DFT results

Calculations on pentanenitrile adsorbed on bare TiN(100) surface (1.16 nm² cell) with r²SCAN+rVV10 yield a nearest-neighbor distance from the molecule's N to surface Ti of 2.20 Å and an adsorbate net charge from Bader analysis of -0.12 e.